Calculated properties

We ran optB88-vdW//rev-vdW-DF2 on the reaction 5 TiCpCl3(g) + 23 SiH4(g) → Ti5Si3(s) + 5 cyclo[CH(SiH3)CHCHCHCH](g) + 15 SiH3Cl(g) + 16 H2(g) (remark: this method missed its lab check, putting depositions too far uphill) and found that its electronic energy change of the reaction, ΔE is 7.25 eV, its free energy of reaction, ΔGr, at 200 °C and a partial pressure of 1 bar for each gas is 2.04 eV, its free energy of reaction, ΔGr, at 300 °C and a partial pressure of 1 bar for each gas is 1.06 eV and its free energy of reaction, ΔGr, at 400 °C and a partial pressure of 1 bar for each gas is 0.01 eV.

When the W(CO)6/HCOOH process for W, W(CO)6(g) + 6 HCOOH(g) → W(s) + 6 CO2(g) + 6 CO(g) + 6 H2(g) is calculated with r²SCAN+rVV10//rev-vdW-DF2 (remark: this method missed its lab check, putting depositions too far uphill), the electronic energy change of the reaction, ΔE is 5.51 eV, the free energy of reaction, ΔGr, at 200 °C and a partial pressure of 1 bar for each gas is -2.53 eV, the free energy of reaction, ΔGr, at 300 °C and a partial pressure of 1 bar for each gas is -3.90 eV and the free energy of reaction, ΔGr, at 400 °C and a partial pressure of 1 bar for each gas is -5.28 eV.